Computed values

Within r2SCAN+rVV10 on rescaled rev-vdW-DF2 geometries, substitutional Ge on one Si site 2.5 Å below the Si-terminated (112) surface of tetragonal MoSi₂ (remark: the same calculation in rev-vdW-DF2 missed its lab check on pure metals) is found to have a substitution energy (Ge taken from solid Ge, Si returned to solid Si) of 0.75 eV and a segregation energy (from the like site 4.4 Å deep, negative if this site is favored) of 0.15 eV.